| formula | space group | case | method | result |
|---|---|---|---|---|
| PdNi₄Cu₄In₃ | P3m1, trigonal | at 3 gigapascals | HSE | average volume per atom 13.5 Å^3/atom |
| Hg2BiSbO6 | R-3 | - | PET-OMat-S (machine-learned potential) | lowest ω_opt(Γ) (< 0 if imaginary) 34.56 1/cm |